Computed values

Q: What does DFT-HSE06 give for Sc on Hf's site next to Sc on Hf's site in HfZrO4 (space group Pc) (polar orthorhombic phase, Hf and Zr in alternate (001) planes, charge -1, spin 1/2, about C1 symmetry, nucleus: O with 2 Sc at 2.15 to 2.25 Å and 1 Zr at 2.25 Å, with the most spin) (remark: this charge is never the stable one)?
A: The PAW-sphere p spin population of the atom is 0.673 electrons.

Q: What does DFT-HSE06 give for a nearest-neighbor C$_\text{Si}$–Ge$_\text{Si}$ pair in β-trisilicon tetranitride (charge +1, spin 1/2, about C1 symmetry, nucleus: N with 3 Si at 1.74 to 1.75 Å, 2.79 Å from the atom with the most spin)?
A: The PAW-sphere p spin population of the atom is 0.045 electrons.